Computed values

compound  symmetry  case  functional  E_vac − E_VBM [eV]
CaZn2Bi2  P-3m1, no. 164  (10-11)-oriented surface, 10.4 Å film  DFT-LDA  4.1